We ran GGA-PBEsol on RuPt$_2$Zn (No. 123) and found that its N(E) within ~0.2 eV of E$_F$ is 0.922 states/eV per atom, its ⟨v$_F$⟩ is 3.720 10⁵ m/s, its G$_{VRH}$ is 85.07 GPa, its modulus of elasticity (Hill average) is 229.4 GPa, its second-order elastic constant C$_{11}$ is 312.7 GPa and its second-order elastic constant C$_{12}$ is 246.4 GPa.
We ran SG4 on La$_3$In$_2$ (No. 71) and found that its N(E) within ~0.2 eV of E$_F$ is 0.853 states/eV per atom, its G$_{VRH}$ is 22.63 GPa, its modulus of elasticity (Hill average) is 58.45 GPa, its isotropic Poisson ratio (VRH) is 0.291, its speed of sound (longitudinal, polycrystalline) is 3.308 km/s and its v$_t$ (polycrystal) is 1.794 km/s.
We ran TM on Zr2SSeTe2 (P3m1) (+1.6% strain along [11-20], no Poisson relaxation) and found that its N(E) within ~0.2 eV of E$_F$ is 0.479 states/eV per atom.
When Sc$_2$TiGaC (No. 123) is calculated with LDA (VWN), the N(E) within ~0.2 eV of E$_F$ is 0.492 states/eV per atom.
We ran optPBE-vdW on V$_3$PtB$_4$ (No. 47) and found that its N(E) within ~0.2 eV of E$_F$ is 0.843 states/eV per atom.
We ran r²SCAN on La$_2$RhC (No. 71) and found that its N(E) within ~0.2 eV of E$_F$ is 0.760 states/eV per atom, its ⟨v$_F$⟩ is 3.434 10⁵ m/s, its directionally averaged bare plasma frequency is 3.448 eV and its directionally averaged resistivity–mean free path product is 17.35 10⁻¹⁶ Ω m².
We ran LDA on Heusler NbNi$_2$Ga (No. 225) and found that its N(E) within ~0.2 eV of E$_F$ is 0.577 states/eV per atom and its ⟨v$_F$⟩ is 3.337 10⁵ m/s.
We ran r²SCAN on MgAuSb (No. 216) (on the lattice of MgPtSb) and found that its N(E) within ~0.2 eV of E$_F$ is 0.120 states/eV per atom, its directionally averaged bare plasma frequency is 2.173 eV and its directionally averaged resistivity–mean free path product is 63.68 10⁻¹⁶ Ω m².
When ErTlSe$_2$ (No. 166) is calculated with GGA-PBEsol, the N(E) within ~0.2 eV of E$_F$ is 1.590 states/eV per atom, the ⟨v$_F$⟩ is 0.487 10⁵ m/s, the spin polarization P close to the Fermi level is -91.11 % and the largest local spin magnetic moment μ$_{spin}$ is 2.686 μB.
When beta-molybdenum monoboride (No. 63) is calculated with HSEsol, the N(E) within ~0.2 eV of E$_F$ is 0.336 states/eV per atom and the ⟨v$_F$⟩ is 7.577 10⁵ m/s.
We ran optB86b-vdW on MnGaO$_3$ (No. 194) (on the lattice of NiGaO3) and found that its N(E) within ~0.2 eV of E$_F$ is 0.272 states/eV per atom, its spin polarization P close to the Fermi level is 100 % and its largest local spin magnetic moment μ$_{spin}$ is 3.721 μB.
When Zr$_4$N$_2$AsSb (No. 187) is calculated with GGA-PBEsol, the N(E) within ~0.2 eV of E$_F$ is 0.411 states/eV per atom, the G$_{VRH}$ is 76.29 GPa, the modulus of elasticity (Hill average) is 199.2 GPa, the second-order elastic constant C$_{11}$ is 227.5 GPa, the second-order elastic constant C$_{12}$ is 133.2 GPa and the second-order elastic constant C$_{13}$ is 134.9 GPa.
We ran GGA-PBEsol on BaNa2Y (P4/mmm) and found that its N(E) within ~0.2 eV of E$_F$ is 1.479 states/eV per atom, its second-order elastic constant C$_{11}$ is 22.79 GPa, its second-order elastic constant C$_{12}$ is 1.70 GPa, its second-order elastic constant C$_{13}$ is 11.79 GPa, its second-order elastic constant C$_{33}$ is 18.75 GPa and its second-order elastic constant C$_{44}$ is 7.43 GPa.
When PtAu$_2$ (No. 139) is calculated with GGA-PBEsol, the N(E) within ~0.2 eV of E$_F$ is 0.410 states/eV per atom, the ⟨v$_F$⟩ is 8.333 10⁵ m/s, the directionally averaged bare plasma frequency is 7.022 eV, the intraband plasma energy for polarisation parallel to the basal plane is 7.228 eV, the intraband plasma energy for polarisation parallel to the c axis is 6.593 eV and the directionally averaged resistivity–mean free path product is 8.746 10⁻¹⁶ Ω m².
When Mg$_3$Au$_2$Cu (No. 65) is calculated with r²SCAN, the N(E) within ~0.2 eV of E$_F$ is 0.262 states/eV per atom.
We ran GGA-PBEsol on PdSn2 (Fm-3m) (+3% uniaxial strain along [001]) and found that its N(E) within ~0.2 eV of E$_F$ is 0.389 states/eV per atom, its ⟨v$_F$⟩ is 9.453 10⁵ m/s and its uniaxial normal stress (compression negative) is 1.806 GPa.